First-principles data

| compound | space group | method | result |
|---|---|---|---|
| wurtzite boron monophosphide | - | r²SCAN | B-projected mean phonon frequency 684 cm⁻¹; P-projected mean phonon frequency 416 cm⁻¹ |
| pyroxene SrMnGe₂O₆ | - | r²SCAN+U | Sr-projected mean phonon frequency 138 cm⁻¹; Mn-projected mean phonon frequency 196 cm⁻¹; Ge-projected mean phonon frequency 294 cm⁻¹; O-projected mean phonon frequency 447 cm⁻¹ |
| SrCaYRuO₆ | Pc, monoclinic | r²SCAN | Sr-projected mean phonon frequency 137 cm⁻¹; Ca-projected mean phonon frequency 186 cm⁻¹; Y-projected mean phonon frequency 202 cm⁻¹; Ru-projected mean phonon frequency 268 cm⁻¹; O-projected mean phonon frequency 396 cm⁻¹ |
| SrPdAsO₆ | P312, trigonal | r²SCAN | Sr-projected mean phonon frequency 121 cm⁻¹; Pd-projected mean phonon frequency 262 cm⁻¹; As-projected mean phonon frequency 257 cm⁻¹; O-projected mean phonon frequency 450 cm⁻¹ |
| C11b tungsten silicide | - | r²SCAN | W-projected mean phonon frequency 172 cm⁻¹; Si-projected mean phonon frequency 335 cm⁻¹ |
| Ag₂MnInS₄ (silver manganese indium sulfide) | I4̄, tetragonal | r²SCAN | Ag-projected mean phonon frequency 74 cm⁻¹; Mn-projected mean phonon frequency 178 cm⁻¹; In-projected mean phonon frequency 116 cm⁻¹; S-projected mean phonon frequency 234 cm⁻¹ |
| K₂H₇P₃O₉ | P1̄, triclinic | r²SCAN | K-projected mean phonon frequency 119 cm⁻¹; H-projected mean phonon frequency 1518 cm⁻¹; P-projected mean phonon frequency 563 cm⁻¹; O-projected mean phonon frequency 466 cm⁻¹ |
| HgSnSe (mercury tin selenide) | P3m1, trigonal | r²SCAN+rVV10 | Hg-projected mean phonon frequency 49 cm⁻¹; Sn-projected mean phonon frequency 85 cm⁻¹; Se-projected mean phonon frequency 97 cm⁻¹ |
| lithium indium double molybdate (LiInMo₂O₈) | C2/c, monoclinic | r²SCAN | Li-projected mean phonon frequency 288 cm⁻¹; In-projected mean phonon frequency 166 cm⁻¹; Mo-projected mean phonon frequency 278 cm⁻¹; O-projected mean phonon frequency 456 cm⁻¹ |
| tellurite (tellurium(IV) oxide) | - | r²SCAN+rVV10 | Te-projected mean phonon frequency 177 cm⁻¹; O-projected mean phonon frequency 434 cm⁻¹ |
| Mg₂Ga₂Se₅ (magnesium gallium selenide) | P3̄m1, trigonal | r²SCAN+rVV10 | Mg-projected mean phonon frequency 226 cm⁻¹; Ga-projected mean phonon frequency 174 cm⁻¹; Se-projected mean phonon frequency 144 cm⁻¹ |
| HfTa₃C₄ (hafnium tantalum carbide) | Pm3̄m, cubic | r²SCAN | Hf-projected mean phonon frequency 169 cm⁻¹; Ta-projected mean phonon frequency 135 cm⁻¹; C-projected mean phonon frequency 593 cm⁻¹ |